wurtzite GaN doped with 50% Lu on the cation sites (fully relaxed Ga₂₄Lu₂₄N₄₈ supercell, one special quasi-random structure) was studied in LDA (remark: not checked against measurements), where its vL along c at constant D equals 4.97 km s⁻¹.

wurtzite AlN with Ca on 8.33% of the cation sites and O on 8.33% of the anion sites (fully relaxed Al₄₄Ca₄N₄₄O₄ supercell, one special quasi-random structure) was studied in LDA, where its vL along c at constant D equals 10.16 km s⁻¹.

wurtzite AlN with 18.8% Ca on the cation sublattice compensated by V_N on 6.25% of N sites (fully relaxed Al₃₉Ca₉N₄₅ supercell, one special quasi-random structure) was studied in r²SCAN, where its vL along c at constant D equals 8.72 km s⁻¹.

Within HSE06, wurtzite AlN with Mg on 8.33% of the cation sites and Ti on 8.33% of the cation sites (stress-free, one quasi-random Al40Mg4Ti4N48 cell) is found to have a vL along c at constant D of 10.21 km s⁻¹.

Within r2SCAN+rVV10, wurtzite GaN with 8.33% Zn and 8.33% Zr on the cation sublattice ((0001) film, biaxial strain ε = -2%, one quasi-random cation arrangement in a Ga₄₀Zn₄Zr₄N₄₈ cell) (remark: not checked against measurements) is found to have a vL along c at constant D of 7.84 km s⁻¹.

wurtzite Zn0.67Mg0.33O with Ti on 2.08% of the cation sites and compensating vacancies on 2.08% of the cation sites (stress-free, one quasi-random Zn30Mg16TiO48 cell) was studied in LDA (remark: not checked against measurements), where its vL along c at constant D equals 6.52 km s⁻¹.

wurtzite GaN with 12.5% Sr and 12.5% Ti on the cation sublattice (fully relaxed Ga₃₆Sr₆Ti₆N₄₈ supercell, one special quasi-random structure) was studied in r2SCAN+rVV10 (remark: not checked against measurements), where its vL along c at constant D equals 7.13 km s⁻¹.

wurtzite AlN with Mg on 2.08% of the cation sites and O on 2.08% of the anion sites (stress-free, one quasi-random Al47MgN47O cell) was studied in LDA, where its vL along c at constant D equals 10.88 km s⁻¹.

Within LDA, wurtzite AlN doped with 33.3% In on the cation sites ((0001) film, biaxial strain ε = -1%, one quasi-random cation arrangement in an Al₃₂In₁₆N₄₈ cell) (remark: not checked against measurements) is found to have a vL along c at constant D of 8.55 km s⁻¹.

Within HSE06, wurtzite Al₀.₆₇Sc₀.₃₃N with Hf on 2.08% of the cation sites and C on 2.08% of the anion sites (fully relaxed Al₃₁Sc₁₆HfCN₄₇ supercell, one special quasi-random structure) is found to have a vL along c at constant D of 8.49 km s⁻¹.

Within r²SCAN, wurtzite Al0.67Sc0.33N with Ti on 6.25% of the cation sites and compensating vacancies on 2.08% of the cation sites (stress-free, one quasi-random Al28Sc16Ti3N48 cell) is found to have a vL along c at constant D of 8.08 km s⁻¹.

wurtzite AlN with Ca on 4.17% of the cation sites and Si on 4.17% of the cation sites (stress-free, one quasi-random Al44Ca2Si2N48 cell) was studied in HSE06, where its vL along c at constant D equals 10.88 km s⁻¹.

wurtzite Al0.67Sc0.33N with Be on 8.33% of the cation sites and O on 8.33% of the anion sites (stress-free, one quasi-random Al28Sc16Be4N44O4 cell) was studied in r2SCAN+rVV10, where its vL along c at constant D equals 8.54 km s⁻¹.

wurtzite AlN doped with 16.7% Yb on the cation sites (fully relaxed Al₄₀Yb₈N₄₈ supercell, one special quasi-random structure) was studied in PBEsol, where its vL along c at constant D equals 7.95 km s⁻¹.

wurtzite AlN with 8.33% Zn and 8.33% Zr on the cation sublattice ((0001) film, biaxial strain ε = +3%, one quasi-random cation arrangement in an Al₄₀Zn₄Zr₄N₄₈ cell) was studied in LDA (remark: not checked against measurements), where its vL along c at constant D equals 8.77 km s⁻¹.

Al₀.₇₅Sc₀.₂₅N:P (wurtzite, 2.08% of anion sites substituted) (fully relaxed Al₃₆Sc₁₂PN₄₇ supercell, one special quasi-random structure) was studied in r²SCAN, where its vL along c at constant D equals 9.37 km s⁻¹.

wurtzite GaN doped with 8.33% Lu on the cation sites ((0001) film, biaxial strain ε = +1%, one quasi-random cation arrangement in a Ga₄₄Lu₄N₄₈ cell) was studied in PBEsol (remark: not checked against measurements), where its vL along c at constant D equals 7.02 km s⁻¹.

Within PBEsol, AlN:P (wurtzite, 2.08% of anion sites substituted) (relaxed lattice, Al₄₈PN₄₇ simulation cell) is found to have a vL along c at constant D of 10.74 km s⁻¹.

Within HSE06, wurtzite GaN with 16.7% Ca and 16.7% Si on the cation sublattice (fully relaxed Ga₃₂Ca₈Si₈N₄₈ supercell, one special quasi-random structure) (remark: not checked against measurements) is found to have a vL along c at constant D of 7.53 km s⁻¹.

wurtzite ZnO with 16.7% Li and 16.7% Al on the cation sublattice (fully relaxed Zn₃₂Li₈Al₈O₄₈ supercell, one special quasi-random structure) was studied in PBEsol (remark: not checked against measurements), where its vL along c at constant D equals 6.28 km s⁻¹.

Within LDA, w-ZnO with 8.33% Ga and 4.17% compensating vacancies on the cation sublattice (fully relaxed Zn₄₂Ga₄O₄₈ supercell, one special quasi-random structure) (remark: not checked against measurements) is found to have a vL along c at constant D of 6.25 km s⁻¹.

wurtzite AlN with 16.7% Ca and 16.7% Zr on the cation sublattice ((0001) film, biaxial strain ε = 0%, one quasi-random cation arrangement in an Al₃₂Ca₈Zr₈N₄₈ cell) was studied in PBEsol (remark: not checked against measurements), where its vL along c at constant D equals 7.92 km s⁻¹.

Within PBEsol, wurtzite AlN doped with 8.33% La on the cation sites ((0001) film, biaxial strain ε = 0%, one quasi-random cation arrangement in an Al₄₄La₄N₄₈ cell) (remark: not checked against measurements) is found to have a vL along c at constant D of 9.45 km s⁻¹.

Within r²SCAN, wurtzite Al0.67Sc0.33N with Ca on 8.33% of the cation sites and Hf on 8.33% of the cation sites (stress-free, one quasi-random Al24Sc16Hf4Ca4N48 cell) is found to have a vL along c at constant D of 7.38 km s⁻¹.